DFT results

In-Ga-O in the amorphous phase (In:Ga at. ratio 1:1), In atom (bonded to 4 O; 3.64 Å from the defect) at an O vacancy holding one H (charge -1; as H on metal; the missing O was bonded to 3 In; nearest metals In at 1.6 Å, In at 2.1 Å, Ga at 3.1 Å, In at 3.5 Å and In at 3.6 Å) / HSE06 on r2SCAN geometries (remark: such values missed their lab check, which had only other elements; a learned potential made the glass; it may ionize in a larger cell; metals trap two of the electrons, and in HSE06 such forms are almost never as stable as charge +1) / C_Q (e²qQ/h) of ¹¹⁵In: -336 MHz